Simulation summary

Calculations on KAuCdS2(010) surface (P2/c, no. 13) (16.0 Å thick) with vdW-DF-C09 yield a specific surface energy of 0.7 J m-2. With PBEsol, we obtain for niobium at the copper position in Au3Cu (Pm-3m, no. 221) (substituted fraction x = 1/8) a density of states within about 0.4 eV of the Fermi energy of 0.442 states/eV per atom. With PBEsol, we obtain for GdCuO2 (R-3m) an elastic modulus C33 of 263.8 GPa, an elastic modulus C44 of 12.21 GPa, a largest on-site spin moment of 6.843 μB and a Voigt-Reuss-Hill Poisson ratio ν_VRH of 0.382. Calculations on ScZrZn2(110) surface (P4/mmm, no. 123) (9.2 Å thick) with HSE06 yield a work function Φ of 3.9 eV. Calculations on Y2Ni6AlTl3 (C2/m, no. 12) with TM yield a density of states within about 0.4 eV of the Fermi energy of 0.871 states/eV per atom. Calculations on a neutral arsenic vacancy (site 3 of 3) in InGa6P4As3 (Cm, no. 8) (calculated in a cell of 42 atoms) with r²SCAN yield a computed energy gap between occupied and unoccupied states of 0.000 eV. With r²SCAN, we obtain for zinc at the manganese position in Cs2MnF5 (P4/mmm, no. 123) (substituted fraction x = 1/4) (remark: not the ground state) a computed energy gap between occupied and unoccupied states of 0.769 eV. With MACE-MPA-0 (machine-learned potential), we obtain for BaAuIn3 (I4mm, no. 107) an elastic modulus C44 of 21.47 GPa, a Voigt-Reuss-Hill Poisson ratio ν_VRH of 0.307, a longitudinal wave speed cL in a polycrystal of 2.770 km/s, a polycrystalline transverse sound velocity of 1.461 km/s and a θD from the mean sound velocity of 158.7 K. Calculations on WPt5Cu4 (P4/mmm, no. 123) with PBEsol yield a computed E_gap of 0.0 eV. Calculations on the (110) surface of HfIrCoAl (F-43m) (6.5 Å film) with HISS (remark: doubtful) yield a work function Φ of 4.3 eV. With PBEsol, we obtain for a (11-20) film of RuCu (about 8 Å thick, with Co for the outermost Ru) a total magnetic moment per atom of 0.4 μB per atom. Calculations on neutral iron on the niobium site (site 2 of 5) in Nb14WFe (P4/mmm, no. 123) (calculated in a cell of 32 atoms) with HISS yield a density of states within about 0.4 eV of the Fermi energy of 0.805 states/eV per atom.